First-principles data

compound; space group; system; theory; remark; result
Si₀.₆₂₅Ge₀.₃₄₃₇₅Sn₀.₀₃₁₂₅/Si₁₋ₓGeₓ (x = 0.8125) grown on Ge(001); -; -; HSE06 with spin–orbit coupling; -; "conduction-band offset (Si₀.₁₈₇₅Ge₀.₈₁₂₅ minus Si₀.₆₂₅Ge₀.₃₄₃₇₅Sn₀.₀₃₁₂₅) 0.392 eV; valence-band offset (Si₀.₆₂₅Ge₀.₃₄₃₇₅Sn₀.₀₃₁₂₅ minus Si₀.₁₈₇₅Ge₀.₈₁₂₅) -0.216 eV; calculated E_g(Si₀.₆₂₅Ge₀.₃₄₃₇₅Sn₀.₀₃₁₂₅) 0.649 eV; calculated E_g(Si₀.₁₈₇₅Ge₀.₈₁₂₅) 0.824 eV"
TlBiS₂(0001) [R3̄m]/Al₂O₃(0001) [R3̄c] interface; -; -; r2SCAN+rVV10 with HSE06 band edges; -; valence-band offset (TlBiS₂ minus Al₂O₃) 3.23 eV
Ti₂AlN on top of 6H-SiC(0001); -; -; r2SCAN; -; specific interfacial energy -0.60 J/m2
Rh(001) deposited on brookite-structured TiO₂(110); -; -; r2SCAN+rVV10; this method failed a lab check: a work of adhesion's change between two substrates; "interfacial work of separation 1.65 J/m2; W_ad (capped at 2γ_metal) 1.65 J/m2; θ_c 118 degrees"
Ag-doped Cu at 450 K; -; -; r2SCAN; -; "GB segregation free energy -0.385 eV; segregation energy at the most favourable site -0.613 eV; change in crystal volume due to one solute atom 6.206 Å^3"
Ta(110) deposited on Mg₂SiO₄(100); -; -; r2SCAN+rVV10 with HSE06 band edges; -; Schottky barrier Φ_n 2.55 eV
Pmn21 Cu2CdGeS4(010) on R-3m Bi2Te2Se(0001); -; -; r2SCAN+rVV10 with HSE06 band edges; -; valence-band offset (Cu₂CdGeS₄ minus Bi₂Te₂Se) -0.40 eV
BaTi₂O₅(101̄) [C2]/KMgF₃(110) [Pm3̄m] interface; -; -; r2SCAN+rVV10; -; "interfacial work of separation 1.42 J/m2; closest atomic contact across the interface 2.00 angstrom; interface dipole (ID) -0.08 eV"
CuBSe₂; I4̄2d; -; r2SCAN; a coarse k-mesh leaves it low; optical relative permittivity ε_opt 8.5
Ti₂AlC(0001) [P6₃/mmc]/AlInP₂(112) [P4̄m2] [zincblende (110)] interface; -; -; r2SCAN+rVV10; this method failed a lab check: work of separation; interfacial work of separation 3.12 J/m2
In₂O₃(110) [Ia3̄]/HfO₂(100) [P4₂/nmc] interface; -; -; r2SCAN+rVV10; -; "interfacial work of separation 2.88 J/m2; closest atomic contact across the interface 2.08 angstrom; interface dipole (ID) -0.01 eV"
Hf₃AlN(001) [Cmcm]/Ti₂AlC(0001) [P6₃/mmc] interface; -; -; r2SCAN+rVV10; -; "interfacial work of separation 3.57 J/m2; closest atomic contact across the interface 2.69 angstrom; contact potential V_c -0.92 eV"
β-Al₁.₂₅In₀.₂₅Ga₀.₅O₃/β-(AlₓGa₁₋ₓ)₂O₃ (x = 0.375) grown on β-Ga₂O₃(010); -; -; a dielectric-dependent hybrid with spin–orbit coupling; this method failed a lab check: barrier for holes; valence-band offset (β-Al₁.₂₅In₀.₂₅Ga₀.₅O₃ minus β-Al₀.₇₅Ga₁.₂₅O₃) -0.148 eV
MoB(001) [I4₁/amd]/ZrS₂(0001) [P3̄m1] interface; -; -; r2SCAN+rVV10; this method failed a lab check: work of separation; interfacial work of separation 1.01 J/m2
amorphous SiO₂/largely crystalline HfO₂ with a mixed oxide layer of 50% Be and 50% Ge; -; -; r2SCAN with HSE06's opening; a learned potential made the glass; calculated E_g(slab) 4.933 eV
Sn₀.₉Ta₀.₁O₂.₀₅ deposited on GaN; -; -; dielectric-dependent PBE0; a learned potential made the glass; calculated E_g of the dielectric 3.410 eV
YRh₂ on top of H-terminated diamond(001); -; -; r2SCAN with HSE06 band edges; this method failed its lab check; "Schottky barrier Φ_n 3.39 eV; Schottky barrier Φ_p 1.91 eV"
Be_Ge or Be_Si at the Si₀.₅Ge₀.₅/Ge(001) heterointerface; -; 1.55×10¹⁴/cm²; HSE06; the alloy is an ordered stand-in; "segregation energy relative to bulk germanium 0.08 eV; energy of segregation to the interface from within Si₀.₅Ge₀.₅ -0.49 eV; energy to move the dopant from the germanium interior to the Si₀.₅Ge₀.₅ interior 0.57 eV"
In(101) [I4/mmm]/Fe₃Al(100) [Fm3̄m] interface; -; -; r2SCAN+rVV10; -; "interfacial work of separation 2.59 J/m2; closest atomic contact across the interface 2.64 angstrom; contact potential V_c -0.15 eV"
amorphous Si0.6Mg0.4O1.6 on Si; -; -; r2SCAN; "a learned potential made the glass; this method failed its lab check"; "gate dielectric density 2.463 g/cc; electronic dielectric constant of the gate insulator 2.311"
NaHoS₂(101̄1) [R3̄m]/Dy₂O₃(110) [Ia3̄] interface; -; -; r2SCAN+rVV10 with HSE06 band edges; 4f levels left out; "valence-band offset (NaHoS₂ minus Dy₂O₃) 1.86 eV; conduction-band offset (NaHoS₂ minus Dy₂O₃) -0.52 eV"
ZnGa₂S₄(100) [I4̄]/ZrS₃(001) [P2₁/m] interface; -; -; r2SCAN+rVV10; -; "interfacial work of separation 0.15 J/m2; closest atomic contact across the interface 3.42 angstrom; interface dipole (ID) -0.01 eV"
Re(0001) deposited on Ti-terminated Ti₂AlC(0001); -; -; r2SCAN+rVV10; this method failed its lab check; "interfacial work of separation 5.16 J/m2; W_ad (capped at 2γ_metal) 5.16 J/m2; θ_c 52 degrees"
YIr2 on GaAs(110); -; -; r2SCAN with HSE06 band edges; this method failed its lab check; "Schottky barrier Φ_n 0.55 eV; Schottky barrier Φ_p 0.68 eV"